According to rev-vdW-DF2, TaMo3S4Se4 (P3m1) (+1% biaxial strain in the (0001) plane) has a cell volume per atom of 19.8 Å³ per atom.
At the MACE-MPA-0 (machine-learned potential) level, Ga$_2$NP (P3m1, No. 156) ((0001) biaxial strain, ε = -1.5%) shows a cell volume per atom of 15.8 Å³ per atom.
According to GGA-PBE, ordered CdSe$_{0.5}$Te$_{0.5}$ (P3m1, No. 156) has a lowest zone-center optical phonon frequency (negative if imaginary) of 30.01 cm⁻¹.
According to MACE-MPA-0 (machine-learned potential), ordered Si$_{1.5}$Ge$_{0.5}$C (P3m1, No. 156) (remark: without LO-TO splitting) has a top zone-centre optical mode of 832 cm⁻¹.
At the SCAN level, Tl$_2$SeBr$_6$ (Fm$\bar{3}$m, No. 225) shows a theoretical electronic band gap of 1.86 eV.
According to WC, CuY$_2$O$_4$ (I4/mmm, No. 139) has a density of states within about 0.2 eV of the Fermi energy of 0.097 states/eV per atom.
According to GLLB-SC, NbBiLi$_2$O$_6$ (R3, No. 146) (+1.5% uniaxial deformation along [0001], cell otherwise fixed) has a theoretical electronic band gap of 3.12 eV.
At the r²SCAN level, LiAsCr$_4$O$_8$ (Imm2, No. 44) shows a magnetic moment per atom of 0.00 μB per atom.
At the PET-OMat-S (machine-learned potential) level, Ga$_6$ZnSiN$_8$ (Pm, No. 6) (at 9 GPa) shows a cell volume per atom of 10.9 Å³ per atom.
According to GGA-PBE, AlPtLa$_2$Ge$_2$ (Imm2, No. 44) (using the La$_2$PtAlSi$_2$ cell parameters) has a density of states within about 0.2 eV of the Fermi energy of 0.628 states/eV per atom.
At the WC level, Ag2AuSn (P3m1) (on the lattice of Ag2CuSn) shows a mean Fermi speed of 10.21 10⁵ m/s.
At the rev-vdW-DF2 level, Mo$_3$WSe$_2$Te$_6$ (P3m1, No. 156) ([1$\bar{1}$00] axis strained uniaxially by +1.5%) shows a cell volume per atom of 24.3 Å³ per atom.